Calculated properties

[TM] monoclinic Ga₃La (space group C2/m, no. 12) (remark: doubtful: it includes the strain energy of another functional's geometry): E_form = -0.67 eV atom⁻¹
[PET-OMat-S (machine-learned potential)] orthorhombic Al₈Cu₂Ni₂RuW₃ (space group Fmmm, no. 69): E_form = -0.22 eV atom⁻¹
[DFT-r2SCAN] monoclinic Al₂As₂Ga₇InSb₈ (space group Pm, no. 6): E_form = -0.25 eV atom⁻¹
[r2SCAN+rVV10] cubic Ge₄Ni₄Ti₃Zr (space group P4̄3m, no. 215): E_form = -0.77 eV atom⁻¹
[DFT-HSE06] tetragonal Mo₆Ta (space group I4/mmm, no. 139) (remark: doubtful: it includes the strain energy of another functional's geometry): E_form = -0.09 eV atom⁻¹
[PET-OMat-S (machine-learned potential)] cubic Ru₂Ta (space group Fd3̄m, no. 227): E_form = -0.05 eV atom⁻¹
[rev-vdW-DF2] LuAgTe2 (space group P-3m1): E_form = -0.84 eV atom⁻¹
[PET-OMat-S (machine-learned potential)] tetragonal CaCuMg (space group P4/nmm, no. 129): E_form = -0.11 eV atom⁻¹
[DFT-HSE06] tetragonal Al₂Ir₂NiRu₃ (space group P4/mmm, no. 123) (remark: doubtful: it includes the strain energy of another functional's geometry): E_form = -0.33 eV atom⁻¹
[DFT-PBEsol] Ca4H3F5 (space group Pm): E_form = -2.66 eV atom⁻¹
[DFT-PBEsol] cubic InMgNiPd (space group F4̄3m, no. 216): E_form = -0.42 eV atom⁻¹
[SevenNet-l3i5 (machine-learned potential)] orthorhombic Ag₂K₂Te₄Zr (space group C222, no. 21): E_form = -0.79 eV atom⁻¹